Formula & System & Method & Remark & Minimum E$_{seg}$ with respect to an equivalent bulk TiSi$_{2}$ site (negative if bound) [eV] \\
\hline
substitutional P on Si sites at the (101) twin boundary in C54 TiSi$_{2}$ & 1.24 at./nm² of solute, a < b < c & RPBE & not checked against measurements; the solute's site lies off the boundary plane & 0.08 \\